monoclinic CsTe2Ti (001) (C2/c, No. 15), thickness t = 8.8 Å
functional: r²SCAN
electron affinity (EA): 4.04 eV

hexagonal Al3CoNb2 (10-10) (P6_3/mmc, No. 194), thickness t = 8.9 Å
functional: HSE
remark: doubtful: it includes the strain energy of another functional's geometry
surface energy σ: 2.07 J/m2

hexagonal FePTi (10-10) (P-62m, No. 189), thickness t = 15.3 Å
functional: PET-OMat-S (machine-learned potential)
surface energy σ: 2.33 J/m2

tetragonal InMg2NbRh4 (P4/mmm, No. 123)
functional: r²SCAN+SOC
D(E) averaged from about 0.4 eV below to about 0.4 eV above EF: 0.311 states/eV per atom

monoclinic gallium(II) iodide (GaI2) (C2, No. 5), (100) face, thickness t = 12.4 Å
functional: GGA-PBEsol
surface energy σ: 0.07 J/m2

PtSc, (110)-oriented film, thickness: approx. 14 Å
functional: GAM
D(E) averaged from about 0.2 eV below to about 0.2 eV above EF: 0.700 states/eV per atom

YAgSSe (P21), As substituting for Se, 1 in 8
functional: r²SCAN-L
remark: doubtful
net spin magnetic moment per cell: 0.925 μB

NbCo2Te3 (P21/m)
functional: HSEsol
D(E) averaged from about 0.4 eV below to about 0.4 eV above EF: 0.183 states/eV per atom
largest local magnetic moment (spin contribution): 1.972 μB

SrPd5Bi2, (001) film, about 12 Å thick (on the ordered crystal's own axes)
functional: vdW-DF-cx
D(E) averaged from about 0.2 eV below to about 0.2 eV above EF: 0.662 states/eV per atom

tetragonal BiPd5Zn (P4/mmm, No. 123), point defect Sb_Bi, 1 out of 4
functional: vdW-DF-C09
D(E) averaged from about 0.4 eV below to about 0.4 eV above EF: 0.540 states/eV per atom

rhombohedral P3Te4Y8Zn (R-3m, No. 166), neutral point defect V_Y (next to 3 P and 3 Te), 32-atom supercell, elemental reference states
functional: HSE
remark: doubtful: it includes the strain energy of another functional's geometry
E_form: 3.39 eV

monoclinic Mg11PtSr (C2/m, No. 12), point defect La_Sr, 1 out of 4
functional: vdW-DF-C09
D(E) averaged from about 0.4 eV below to about 0.4 eV above EF: 0.490 states/eV per atom

tetragonal LaZr8 (001) (I4/mmm, No. 139), thickness t = 4.5 Å
functional: PET-OMAD-S (machine-learned potential)
surface energy σ: 1.09 J/m2

rhombohedral Al2Co2Ti (R3m, No. 160), point defect Au_Co (next to 6 Al and 6 Co), 1 out of 14
functional: MS0
D(E) averaged from about 0.4 eV below to about 0.4 eV above EF: 0.637 states/eV per atom
spin polarization around the Fermi energy: -5.72 %
net spin magnetic moment per cell: 18.4 μB
largest local magnetic moment (spin contribution): 1.533 μB

tetragonal GaNiTa (110) (I4mm, No. 107), thickness t = 12.1 Å
functional: HSE
remark: doubtful: it includes the strain energy of another functional's geometry
surface energy σ: 2.02 J/m2

monoclinic Ag12Au2In5 (100) (C2/m, No. 12), thickness t = 13.1 Å
functional: HSE
theoretical band-gap energy: 0.00 eV